Computed values

crystal, space group, case, method, result
Ba3Ga2Ge2, "Immm, No. 71", "zinc-for-gallium substitution (Zn(Ga)), 1 of 10 replaced", MACE-MPA-0 (machine-learned potential), energy of substitution 0.33 eV
CaPdF5, C2/c, "O substituting for F (site 1 of 3), 5% O", LDA, computed electronic gap between occupied and empty levels 0.179 eV